| Crystal | Symmetry | Case | Theory | Result |
|---|---|---|---|---|
| PtCo4Ni3 | P3m1 | - | PBEsol+DMFT | highest long-lived on-site d-electron moment in the paramagnetic (PM) phase 1.001 μB; max. d-shell μ_inst 1.694 μB; quasiparticle mass enhancement 2.390 |
| SrRuFeO6 | P-31c | -4.5% isotropic strain within the (0001) plane | PBEsol+DMFT | highest long-lived on-site d-electron moment in the paramagnetic (PM) phase 2.827 μB; max. d-shell μ_inst 3.078 μB |
| Co4NiCu | P3m1 | - | PBEsol+DMFT | highest long-lived on-site d-electron moment in the paramagnetic (PM) phase 0.996 μB; max. d-shell μ_inst 1.652 μB; quasiparticle mass enhancement 2.375 |
| LiFeN | Pmn2_1 | - | PBEsol+DMFT | highest long-lived on-site d-electron moment in the paramagnetic (PM) phase 0.696 μB; max. d-shell μ_inst 1.994 μB; quasiparticle mass enhancement 1.830 |
| Mn2Ge | P6_3/mmc | +0.75% isotropic strain within the (0001) plane | PBEsol+DMFT | highest long-lived on-site d-electron moment in the paramagnetic (PM) phase 2.715 μB; max. d-shell μ_inst 3.075 μB |
| Ru4Rh3Co | Pm | -0.8% biaxial strain in the (001) plane | PBEsol+DMFT | highest long-lived on-site d-electron moment in the paramagnetic (PM) phase 0.646 μB; max. d-shell μ_inst 1.632 μB; quasiparticle mass enhancement 1.406 |
| ordered Zr0.5Ti0.5Ir3 | Fm-3m | -1.6% [001] uniaxial strain | PBEsol+DMFT | highest long-lived on-site d-electron moment in the paramagnetic (PM) phase 0.065 μB; max. d-shell μ_inst 1.561 μB; quasiparticle mass enhancement 1.009 |
| TlMnF3 | Pm-3m | +1% uniaxial strain along [001] | PBEsol+DMFT | highest long-lived on-site d-electron moment in the paramagnetic (PM) phase 4.904 μB; max. d-shell μ_inst 4.913 μB |
| MoAl5 | R32 | - | PBEsol+DMFT | highest long-lived on-site d-electron moment in the paramagnetic (PM) phase 0.092 μB; max. d-shell μ_inst 1.722 μB; quasiparticle mass enhancement 1.048 |
| TiVO4 | P-42_1m | - | PBEsol+DMFT | highest long-lived on-site d-electron moment in the paramagnetic (PM) phase 0.835 μB; max. d-shell μ_inst 1.555 μB; quasiparticle mass enhancement 2.580 |
| W2VS5Te | P3m1 | keeping the W2ZrS5Te lattice | PBEsol+DMFT | highest long-lived on-site d-electron moment in the paramagnetic (PM) phase 0.639 μB; max. d-shell μ_inst 1.859 μB; quasiparticle mass enhancement 1.656 |
| VMo3S7Se | P3m1 | keeping the TaMo3S7Se lattice | PBEsol+DMFT | highest long-lived on-site d-electron moment in the paramagnetic (PM) phase 0.519 μB; max. d-shell μ_inst 1.823 μB; quasiparticle mass enhancement 1.500 |
| Rb2FeSe2O6 | R-3m | keeping the K2FeSe2O6 lattice | PBEsol+DMFT | highest long-lived on-site d-electron moment in the paramagnetic (PM) phase 3.857 μB; max. d-shell μ_inst 3.878 μB |
| L21 Co2FeSi | - | +3% [111] uniaxial strain | PBEsol+DMFT | highest long-lived on-site d-electron moment in the paramagnetic (PM) phase 2.499 μB; max. d-shell μ_inst 2.709 μB |
| HfSn2NbS8 | C2/m | - | PBEsol+DMFT | highest long-lived on-site d-electron moment in the paramagnetic (PM) phase 0.300 μB; max. d-shell μ_inst 1.655 μB; quasiparticle mass enhancement 1.153 |
| TiAl3-type TaPd3 | - | - | PBEsol+DMFT | highest long-lived on-site d-electron moment in the paramagnetic (PM) phase 0.023 μB; max. d-shell μ_inst 0.771 μB; quasiparticle mass enhancement 1.014 |
| Ti2Si3C5 | I-4m2 | - | PBEsol+DMFT | highest long-lived on-site d-electron moment in the paramagnetic (PM) phase 0.047 μB; max. d-shell μ_inst 1.462 μB |
| BaTiSe3 | Pm-3m | - | PBEsol+DMFT | highest long-lived on-site d-electron moment in the paramagnetic (PM) phase 0.046 μB; max. d-shell μ_inst 1.486 μB; quasiparticle mass enhancement 1.062 |
| Pt6Ni5Si | Cmmm | - | PBEsol+DMFT | highest long-lived on-site d-electron moment in the paramagnetic (PM) phase 0.405 μB; max. d-shell μ_inst 1.065 μB; quasiparticle mass enhancement 1.826 |
| NiAuPd3Ga | P-6m2 | - | PBEsol+DMFT | highest long-lived on-site d-electron moment in the paramagnetic (PM) phase 0.314 μB; max. d-shell μ_inst 1.021 μB; quasiparticle mass enhancement 1.543 |
| CaCuO2 | P2_1/m | under an applied pressure of 2 GPa | PBEsol+DMFT | highest long-lived on-site d-electron moment in the paramagnetic (PM) phase 0.846 μB; max. d-shell μ_inst 0.937 μB |
| MnGeO2 | Cmc2_1 | (010)-plane biaxial strain: +2%, cell clamped out of plane | PBEsol+DMFT | highest long-lived on-site d-electron moment in the paramagnetic (PM) phase 4.785 μB; max. d-shell μ_inst 4.808 μB |
| ScMn2In4 | I4/mmm | - | PBEsol+DMFT | highest long-lived on-site d-electron moment in the paramagnetic (PM) phase 3.438 μB; max. d-shell μ_inst 3.604 μB |
| Ba3Co2O6 | I4/mmm | - | PBEsol+DMFT | highest long-lived on-site d-electron moment in the paramagnetic (PM) phase 3.663 μB; max. d-shell μ_inst 3.703 μB |